We ran r2SCAN+U on TlCaUBr6 (P-31c, trigonal) and found that its size of the spin moment per uranium atom with spin-orbit interaction included is 2.68 μB and its total spin moment M_spin with spin–orbit coupling (SOC) is 2.90 μB per formula unit.

When Sc4Ru2RhIn (R-3m, rhombohedral) is calculated with r2SCAN meta-GGA, the volume is 17.7 Å^3/atom.

We ran r2SCAN meta-GGA on V2FeRu (P4/mmm) and found that its R at λ = 450 nm is 62 %, its R at λ = 550 nm is 56 %, its R at λ = 633 nm is 55 % and its R at λ = 650 nm is 55 %.

When MgTlSb (Pnma, orthorhombic) is calculated with r2SCAN+rVV10 shifted to the HSE06 gap, the refractive index na at 589 nm is 5.79, the refractive index along the b axis at 589 nm is 5.49 and the refractive index at 589 nm for light polarized along c is 5.94.

When scolecite (CaAl2Si3O10·3H2O) is calculated with r2SCAN shifted to the HSE06 gap, the refractive index for 589 nm light polarised at an angle of 14° to the a-axis is 1.50, the refractive index at 589 nm at 33° to the c axis is 1.52 and the refractive index along the b axis at 589 nm is 1.52. In experiments on CaAl2Si3O10·3H2O (Cc), the refractive index is 1.52 (scolecite, at 589 nm, single value).

When NaCuScCl5 (C2/c, monoclinic) is calculated with r2SCAN meta-GGA, the Vzz(Na) is 0.96 ×10²¹ V/m², the ηQ(Na) is 0.99, the Na quadrupolar coupling constant CQ (absolute value) is 2.41 MHz, the highest NQR transition frequency for Na is 1.39 MHz, the Vzz(Cu) is 1.25 ×10²¹ V/m² and the ηQ(Cu) is 0.07.

We ran r2SCAN+rVV10 on C8H12O8Si (P-421c, tetragonal) and found that its energy separation between the two highest valence bands is 0.00 eV.

We ran r2SCAN meta-GGA on TiPt7 (I4/mmm, tetragonal) and found that its bare Drude plasma energy is 4.18 eV, its minimum Drude plasma frequency over polarization directions is 2.86 eV, its Q_LSP (−ε′/ε″) at 633 nm is 0.46, its absorptance averaged over the solar spectrum in the opaque limit is 29 %, its luminous transmittance of a 10 nm thick film is 14 % and its hyperbolic spectral bandwidth Δ(ħω) is 0.00 eV.

When NbFe2 (Fd-3m, cubic) is calculated with r2SCAN meta-GGA, the magnetic moment at the Nb site is -0.21 μB and the magnetic moment at the Fe site is 2.50 μB.

We ran r2SCAN meta-GGA on Ti4Mo3Cu (Pmmm, orthorhombic) and found that its bulk modulus B is 168 GPa.

When MoFe11C4 (P1, triclinic) is calculated with r2SCAN meta-GGA, the Bader volume averaged over Mo sites is 12.8 Å3, the Bader volume averaged over Fe sites is 10.2 Å3 and the Bader volume averaged over C sites is 9.1 Å3.

When V2O3F (C2, monoclinic) is calculated with r2SCAN+U, the first-neighbor distance r(V–O) is 1.75 angstrom and the first-neighbor distance r(V–F) is 2.01 angstrom.